First-principles data

r2SCAN meta-GGA run on wurtzite AlN with Gd on 33.3% of the cation sites, (0001) film at +3% biaxial strain, one quasi-random Al32Gd16N48 cell, uniform polarization reversal through the layered hexagonal structure (remark: the same calculation in r2SCAN+rVV10 missed its lab check; real films switch at far lower fields) finished: intrinsic coercive field from the path's steepest slope (forward) = 23.7 MV/cm, intrinsic coercive field from the path's steepest slope (backward) = 24.2 MV/cm
r2SCAN meta-GGA run on amorphous InZnO_x (In/Zn = 1/1), O atom (bonded to 3 In and 1 Zn; 2.99 Å from the defect) at an O vacancy holding one H (charge +1; as H on metal; the missing O was bonded to 2 In and 1 Zn; nearest metals In at 2.0 Å, Zn at 2.1 Å, In at 2.2 Å, In at 3.1 Å and Zn at 3.7 Å) (remark: such values missed their lab check; a learned potential made the glass) finished: quadrupole coupling C_Q of ¹⁷O = 1.96 MHz, field-gradient asymmetry η = 0.07
transition-state theory on r²SCAN+rVV10 run on amorphous Si3N4 with 4.3 NH2 and 4.3 NH per nm², (1,3-cyclohexadiene)(p-cymene)ruthenium adsorbed on a full inhibitor layer of acetylacetone (enol) (bound by Hacac + NH2* → C5H7O2* + NH3; 3.4 per nm²), 1.16 nm² cell (remark: not checked against measurements; one patch of a glass that a learned potential made; the slab has a lower form; with estimated vibrations) finished: Arrhenius activation energy of molecular desorption (250 °C) = 0.71 eV, log10 of the prefactor of molecular desorption in s⁻¹ (250 °C) = 18.9, log10 of the rate constant of molecular desorption in s⁻¹ (150 °C) = 10.4, log10 of the rate constant of molecular desorption in s⁻¹ (250 °C) = 12.1
DFT-LDA run on monoclinic (P21/c) ZrO2 with Ge on 12.5% of the cation sites, with the dopants filling adjacent cation planes in turn, normal to the polar phase's a axis, stress-free, Zr28Ge4O64 cell (remark: not checked against measurements) finished: calculated band gap (counting any defect levels) = 2.98 eV
HSE06 on r²SCAN geometries run on amorphous multicomponent oxide with In, Ga and Zn cations in a mole ratio of 1:3:6, O atom (neighbours Ga at 1.82 Å (which has 3 O), Zn at 1.88 Å (3 O), Zn at 1.90 Å (4 O); 2.79 Å from the defect) at an O vacancy (charge +1; the missing O was bonded to 2 Ga and 1 Zn; nearest metals Ga at 1.7 Å, Ga at 1.7 Å, Zn at 2.0 Å, Zn at 3.1 Å and Zn at 3.5 Å) (remark: not checked against measurements; a learned potential made the glass; this form is never the stable one in HSE06) finished: isotropic ¹⁷O hyperfine coupling = -67.4 MHz, principal ¹⁷O hyperfine value (smallest in size) = -57.1 MHz, principal ¹⁷O hyperfine value (middle in size) = -57.6 MHz, principal ¹⁷O hyperfine value (largest in size) = -87.6 MHz
ωB97M-V//ωB97X-D3(BJ) run on gaseous MoI5, name: molybdenum pentaiodide finished: I 5p share of the orbital emptied by vertical ionization = 100 %, root-mean-square radius of the orbital emptied by vertical ionization = 2.9 Å
HSE06 on r²SCAN geometries run on ZnO:Si (P63mc, [Si] = 1.2×10²¹ cm⁻³, 2.78% of Zn sites), neutral dopants in a periodic supercell, undoped r2SCAN lattice parameters, without SOC (remark: this method missed its lab check) finished: calculated change in the band gap on doping (between the host-like band edges) = -0.295 eV
r²SCAN-D4/SMD//B3LYP-D4 with no outer waters run on aqueous conversion of [Hg(NH3)(OH)(H2O)2]⁺ (distorted seesaw, singlet) to [Hg(NH3)(OH)(H2O)]⁺ (T-shaped, singlet), reaction balanced with liquid water (remark: not checked against measurements) finished: standard Gibbs energy change at 25 °C = -2.5 kJ/mol
PBEsol + Landauer transport run on C atom occupying a grain-boundary interstice in hcp Ru, asymmetric 64° boundary, (8 -9 1 12)/(3 2 -5 -18), site ranked 1 of 106 by stability with a machine-learned interatomic potential (1 = most stable), 0.8 solute atoms/nm² (remark: the same calculation in r2SCAN missed its lab check on pure metals' clean boundaries) finished: specific resistance added to the clean boundary's = 0.018 fΩ m², specific resistance = 0.709 fΩ m², mean electron reflection probability (incident from the (8 -9 1 12) grain) = 54.0 %, mean electron reflection probability (incident from the (3 2 -5 -18) grain) = 55.8 %, Landauer conductance per area = 0.7742 ×10¹⁵ S/m²
transition-state theory on r²SCAN+rVV10 run on hydroxylated α-cristobalite SiO2(101) with 4.9 single silanols per nm², reaction O-TaCl4* + BH3 → O-TaHCl3* + BH2Cl (ligand swap with a co-reactant; following O-H* + TaCl5 → O-TaCl4* + HCl; the grafted Ta is bonded to one O and one OH of the surface), 1.63 nm² surface cell (remark: not checked against measurements; the products lie above the transition state; the saddle may be that of another motion) finished: log10 of the rate constant of crossing the barrier in s⁻¹ (from the adsorbed state, 300 °C) = 5.4, log10 of the rate constant of crossing the barrier in s⁻¹ (from the adsorbed state, 400 °C) = 6.9
rev-vdW-DF2 run on CH3CC(ads) → CH2CC(ads) + H(ads) on the Mo(110) surface (remark: this method missed its lab check) finished: activation barrier from the adsorbed reactant = 0.70 eV
DD-RSH-CAM run on beta-Ga2O3, point defect Sn_Ga, 4i lattice site, nearest-neighbour shell of 6 O atoms, mean separation 2.00 Å finished: distance from the Sn atom to its nearest neighbour, O (charge +1) = 2.01 Å, displacement of the Sn atom from the lattice site (charge +1) = 0.02 Å
r²SCAN+rVV10 run on cubic zinc-blende Al0.67Sc0.33N with 4.17% of the cations substituted by Ca and 4.17% by Si, zero external stress, random alloy modelled by one Al28Sc16Si2Ca2N48 SQS (remark: not checked against measurements) finished: energy relative to the wurtzite phase = 100.2 meV per formula unit
r2SCAN meta-GGA run on Ti-doped m-HfO2 (P21/c), 9.38 cat% Ti, zero external stress, random alloy modelled by one Hf29Ti3O64 SQS (remark: not checked against measurements) finished: mean optical permittivity = 4.73
rev-vdW-DF2 on r²SCAN+rVV10 geometries run on one Ni atom on a free-standing octahedral (1T) PtS2 monolayer missing one S atom from the upper face and a nearest S atom from the lower face (remark: not checked against measurements; the empty opening is metastable; assumes that the spin changes freely; leaving the opening costs more) finished: barrier to pass through the sheet from where it lands = 1.22 eV
DFT-LDA run on layered hexagonal (held flat) GaN with Zn on 12.5% of the cation sites and Si on 12.5% of the cation sites, stress-free, one quasi-random Ga36Zn6Si6N48 cell (remark: not checked against measurements) finished: energy relative to the wurtzite phase = 449.4 meV per formula unit
ωB97M-V//ωB97X-D3(BJ) run on gas-phase dissociation YMe2 → YMe + CH3 (remark: not checked against measurements) finished: bond dissociation energy at 0 K = 2.33 eV
DD-r²SCAN run on alpha-Al2O3 (R-3c), Rh on Al's site, net spin 1 μB at charge +1 and 0 μB at charge 0 finished: mass-weighted displacement ΔQ between the charge states (+1/0) = 0.84 amu^½ Å, largest displacement of an atom between the charge states (+1/0) = 0.06 Å
ωB97M-V/SMD//B3LYP-D4 with 12 explicit outer waters run on aqueous [Sn(NH3)3(H2O)2]²⁺, roughly square pyramidal, singlet finished: total intrinsic atomic orbital charge on the outer waters = 0.21 e
r2SCAN meta-GGA run on amorphous multicomponent oxide with In, Ga and Zn cations in a mole ratio of 3:1:1, H atom (neighbours Ga at 1.59 Å (which has 3 O), In at 2.17 Å (5 O); nearest O at 2.72 and 2.76 Å) at an O vacancy holding one H (charge +1; as H on metal; the missing O was bonded to 2 In, 1 Ga and 1 Zn; nearest metals Ga at 1.9 Å, In at 2.4 Å, In at 2.5 Å, Zn at 2.6 Å and In at 3.4 Å) (remark: such values missed their lab check, which had only other elements; a learned potential made the glass) finished: quadrupole coupling C_Q of ²H = 0.082 MHz, field-gradient asymmetry η = 0.04
scalar-relativistic LDA run on Be–S pair (neutral atoms, isolated), lowest-energy state found, zero impact parameter, as a function of c.m. collision energy (remark: not checked against measurements) finished: distance of closest approach (at 1000 eV) = 0.2565 Å, distance of closest approach (at 3000 eV) = 0.1373 Å
r²SCAN+rVV10 run on freestanding (111)-oriented ZrO2 thin film 5 cation layers thick, cut from the ferroelectric orthorhombic Pca2_1 phase, polar c axis, 2 O replaced with F (2 F per O) on each face of a 46 Å² surface cell (remark: not checked against measurements; it may have no barrier to the lower form; only metastable) finished: mean cation Bader charge in cation layer 1 (counted from the polarization's positive face) = 2.70 e, mean cation Bader charge in cation layer 2 (counted from the polarization's positive face) = 2.68 e, mean cation Bader charge in cation layer 3 (counted from the polarization's positive face) = 2.68 e, mean cation Bader charge in cation layer 4 (counted from the polarization's positive face) = 2.68 e, mean cation Bader charge in cation layer 5 (counted from the polarization's positive face) = 2.71 e
harmonic transition-state theory on RPBE//rev-vdW-DF2 run on reaction TiF4* + SiCl3* → TiF3* + SiCl3F* on Si-terminated C49-TiSi2(021) (axes a < c < b) (remark: the saddle is only one stage's, and another may be higher; DFT didn't follow the whole path) finished: log10 of the forward rate constant in s⁻¹ (200 °C, per site at unit coverages) = -0.8, log10 of the forward rate constant in s⁻¹ (300 °C, per site at unit coverages) = 1.3, log10 of the forward rate constant in s⁻¹ (400 °C, per site at unit coverages) = 2.8
r2SCAN meta-GGA run on amorphous InGaZnO4 of low density (4.75 g/cm³), 11 O atoms (those within 4 Å of the defect) at an O vacancy (charge +2; the missing O was bonded to 1 In, 1 Ga and 1 Zn; nearest metals In at 2.4 Å, Zn at 2.5 Å, Ga at 3.0 Å, Ga at 3.4 Å and Zn at 3.8 Å) (remark: not checked against measurements; a learned potential made the glass; includes a lasting rearrangement of the glass; without the cell's charged background, about 0.2 eV higher per unit of positive charge) finished: mean initial-state O 1s binding-energy shift (relative to the same atoms without the defect) = 0.05 eV
CCSD(T)//ωB97X-D3(BJ) run on gas-phase dissociative electron attachment e⁻ + HfCpH → HfCp⁻ + H (remark: not checked against measurements; a ground state's spin is unsure; a structure keeps a stray imaginary mode; spin-contaminated) finished: thermochemical threshold energy at 0 K = 2.55 eV
HSE06 hybrid DFT run on α-NbO2 (I41/a), Br on O's site, on the 16f site with 3 Nb neighbours at a mean 2.04 Å (remark: a lower state may be missing; this method missed its lab check on levels) finished: zero phonon line (hole capture at charge 0) = 1.05 eV, relaxation energy (hole capture at charge 0) = 0.43 eV, mean phonon energy (hole capture at charge 0) = 72 meV, lower bound on the Huang Rhys factor (hole capture at charge 0) = 5.9, classical barrier to nonradiative capture (hole capture at charge 0) = 0.23 eV, emission peak if radiative (hole capture at charge 0) = 0.62 eV
rev-vdW-DF2 run on one fluorine atom incorporated on the aluminum sublattice of CoAl at 2.1 Å below the Al/Co-terminated (110) face, F shifts off the site during geometry optimization (remark: this method missed its lab check on pure metals; magnetic, but relaxed without spin) finished: substitution energy (F taken from gaseous HF minus ½ H2, Al returned to solid Al) = 4.76 eV, segregation energy (from the like site 4.1 Å deep, negative if this site is favored) = -0.52 eV
HSE06 hybrid DFT run on one N atom replacing one O atom in amorphous In-Ga-Zn oxide (In:Ga:Zn atomic ratio 3:2:1), O site, d(In–O) = 2.08, 2.13, 2.27 Å in the defect-free cell (remark: a learned potential made the glass; not checked against measurements, and a related check on crystals missed; one site in one model) finished: transition level above valence band (+1/-1) = 1.64 eV
GGA-PBEsol run on Zr-doped SrTiO3 perovskite (1 Zr replacing Ti per 4 f.u.), P1 phase, (110) film, biaxial strain of 0%, a ≤ b in pseudocubic notation (remark: not checked against measurements; for one orientation of the dopants) finished: lattice constant a = 3.940 Å, lattice constant b = 3.947 Å, lattice constant c = 3.947 Å, volume per formula unit = 61.39 Å³, mean bond angle at the anions that join octahedra = 165.2 degrees, largest deviation of a cell angle from 90° = 0.1 degrees
PBEsol on r²SCAN geometries run on CSi (P63mc), C primary knock-on atom (PKA), 4H polytype, on one of the polytype's inequivalent sites, bonded to 4 Si, 192-atom cell at 0 K, kicked about 3° off [11-20], 36° from pointing at a bonded neighbour, on a line that passes 0.2 Å from the C atom 3.1 Å ahead, one trajectory after a recoil of 20.6 eV (remark: not checked against measurements) finished: potential energy over the perfect crystal's (at the trajectory's highest frame) = 16.18 eV
ωB97M-V/SMD//B3LYP-D4 run on intermediate in the aqueous cleavage of the Si-Si bond of Si(SiH3)(NH2)(OH)-SiH3 (a cluster model of silicon with nitrogen) by water, 3 further explicit waters, in pure water, associative path; at this point: adduct finished: Si-Si Wiberg bond order (bond to the leaving group) = 0.93, intrinsic atomic orbital charge on the central Si = 1.03 e, intrinsic atomic orbital charge on the leaving Si = 0.32 e
r²SCAN with semicore states run on amorphous GaZnO_x (Ga/Zn = 1/5), Zn atom (bonded to 4 O at 1.90 to 2.01 Å) (the higher in coupling of 2 such), defect-free quenched configuration #2 (remark: such values missed their lab check; a learned potential made the glass) finished: quadrupole coupling C_Q of ⁶⁷Zn = -13.4 MHz